With r2SCAN with HSE06 band edges, we obtain for C on O's site in Cd2P6O17 in P21/c (site 2a at 0 0 0) (remark: By its imaginary polar vibration the perfect crystal would distort at 0 K, and these numbers are for the undistorted form) a zero-phonon line energy E_ZPL for capture of a hole by the defect with charge -1 of 3.57 eV, a relaxation energy for hole capture in charge state -1 of 1.69 eV, a mean phonon energy ħω for hole capture at q = -1 of 57 meV, a crossing-point barrier for nonradiative multiphonon hole capture by the center in charge state -1 of 0.52 eV, a vertical emission energy for radiative hole capture by the -1 state of 1.88 eV and a PL FWHM (300 K, hole capture, initial charge -1) of 0.81 eV.
Calculations on the (011) orthorhombic PtSi surface in Pnma, orthorhombic (Si termination above Pt) with r2SCAN yield a specific surface energy of 1.23 J/m2.
Calculations on the (001) triclinic SrGa2(P2O7)2 surface in P-1, triclinic (a half-occupied layer of Ga termination above O) with r2SCAN yield a specific surface energy of 1.10 J/m2.
Calculations on the (11-20) surface of Zn3InGaO6 in R3m (ending in Zn3InGaO6 over Zn3InGaO6) with r2SCAN yield a Δz of surface Ga (positive away from the slab center) of -0.10 Å and a Δz of surface In (positive away from the slab center) of -0.13 Å.
With r2SCAN+rVV10, we obtain for monoclinic CuSO3 in C2/m, monoclinic an energy of exfoliation of 17.0 meV Å⁻², an exfoliation energy per atom of 37 meV/atom, a single-layer ionisation potential of 6.53 eV, an electron affinity of an isolated layer of 5.36 eV and a vertical distance between the top and bottom atoms of a layer of 3.94 Å.
With r2SCAN+rVV10 with HSE06 band edges, we obtain for a Zn(Bi) center in orthorhombic Ba2ZnBi2 in Ibam, orthorhombic (in the growth that favours it most) a formation energy (charge +2, Fermi level at VBM) of 1.92 eV, a formation energy (charge +1, Fermi level at VBM) of 1.62 eV, a formation energy (charge 0, Fermi level at VBM) of 1.88 eV, a formation energy (charge -1, Fermi level at VBM) of 2.29 eV and a formation energy (charge -2, Fermi level at VBM) of 3.04 eV.
With HSE06, we obtain for the (112) CuAu-ordered CuInS2 surface (S termination above CuIn, from the bulk band edges) an ionization potential of 5.79 eV. As measured, CuInS2 (I-42d) has an ionisation energy of 5.05 eV.
With r2SCAN+rVV10 with HSE06 band edges, we obtain for a V(Cl) center in orthorhombic TaI2Cl2 in Immm, orthorhombic a zero-phonon line energy E_ZPL for capture of a hole by the defect with charge 0 of 1.37 eV, a relaxation energy for hole capture in charge state 0 of 0.29 eV, a mean phonon energy ħω for hole capture at q = 0 of 25 meV, a lower bound to the Huang-Rhys S factor for hole capture at a centre in charge state 0 of 11.6, a crossing-point barrier for nonradiative multiphonon hole capture by the center in charge state 0 of 0.98 eV and a vertical emission energy for radiative hole capture by the 0 state of 1.07 eV.
Calculations on hexagonal TiCr2AlC2 in P63/mmc, hexagonal with r2SCAN yield a shortest Cr–C distance of 1.99 Å, a shortest Ti–C distance of 2.15 Å and a shortest Cr–Al distance of 2.71 Å.
With r2SCAN, we obtain for the (11-20) rhombohedral AgAl3(BO3)4 surface in R32, rhombohedral (O termination above 2 O and Al) an E_vac − EF of 7.54 eV.
Calculations on a Si(B) center in rhombohedral K3B6O10Br in R3m, rhombohedral (site 9b at 0.25 0.75 0.34) with r2SCAN with HSE06 band edges yield a zero-phonon line energy E_ZPL for capture of a hole by the defect with charge -1 of 4.87 eV, a relaxation energy for hole capture in charge state -1 of 2.04 eV, a mean phonon energy ħω for hole capture at q = -1 of 98 meV, a lower bound to the Huang-Rhys S factor for hole capture at a centre in charge state -1 of 20.8, a crossing-point barrier for nonradiative multiphonon hole capture by the center in charge state -1 of 0.98 eV and a vertical emission energy for radiative hole capture by the -1 state of 2.83 eV.
Calculations on a random solid solution of ZnSn0.75Si0.25P2 in I-42d, tetragonal with r2SCAN yield a ΔH_mix of 13.3 meV/atom, a symmetric Margules parameter W of 0.284 eV per shared site, a mass density of 4.28 g/cm^3 and a relative volume of mixing ΔV_mix/V_Vegard of 0.0 %.
Calculations on a Zr(La) center in hexagonal La2O3 with r2SCAN yield a transition level ε(−1/+1) measured from the VBM of 4.03 eV.
Calculations on Dy on Li's site in RbLiHfS3 in Cmcm (in the growth that favours it most) with r2SCAN with HSE06 band edges yield a formation energy (charge +2, Fermi level at VBM) of -1.55 eV.
With r2SCAN, we obtain for the (001) surface of K2Ni3S4 in Fddd (ending in K over 2 S) an isotropic surface stress f (tensile positive) of 0.2 N/m.
Calculations on C on As's site in Ca3Al2As4 in C2/c (site 8f at 0.15 0.09 0.94, in the growth that favours it most) with r2SCAN with HSE06 band edges yield a formation energy (charge 0, Fermi level at VBM) of 2.39 eV and a formation energy (charge -1, Fermi level at VBM) of 2.41 eV.